Simulation summary

Calculations on Co4Cu [Cm] (ε_[100] = -2%, uniaxial) with GGA-PBEsol yield a N(E) within ~0.2 eV of EF of 0.977 states/eV per atom, a spin polarization near EF of -65.38 %, a largest atomic spin magnetic moment of 1.551 Bohr magnetons, an energy difference ΔE with respect to the unstrained lattice of 3.443 meV/atom and a uniaxial stress (+ tensile, − compressive) of -5.269 GPa.
Calculations on HfReS2Se2 [P3m1] with r²SCAN yield a N(E) within ~0.2 eV of EF of 0.489 states/eV per atom.
Calculations on hexagonal close-packed Al (+4.5% [1-100]/[11-20] shear strain) with GGA-PBE (remark: doubtful: the differences between the cells may be largely numerical noise or rounding) yield a N(E) within ~0.2 eV of EF of 0.421 states/eV per atom and a mean magnitude of the group velocity on the Fermi surface of 14.77 10⁵ m/s.
With rSCAN, we obtain for TiTa [Cmmm] (ε_[100] = +3%, uniaxial) a N(E) within ~0.2 eV of EF of 1.657 states/eV per atom and a mean magnitude of the group velocity on the Fermi surface of 3.649 10⁵ m/s.
With r²SCAN, we obtain for hcp Sc (at a pressure of 3 GPa) a N(E) within ~0.2 eV of EF of 1.825 states/eV per atom and a mean magnitude of the group velocity on the Fermi surface of 2.525 10⁵ m/s.
With LDA, we obtain for WReS3Se [P3m1] a N(E) within ~0.2 eV of EF of 0.408 states/eV per atom.
With GGA-PBEsol, we obtain for TaW3 [Ama2] a N(E) within ~0.2 eV of EF of 0.622 states/eV per atom.
Calculations on Sn3Sb5 [P4mm] with GGA-PBE yield a N(E) within ~0.2 eV of EF of 0.277 states/eV per atom.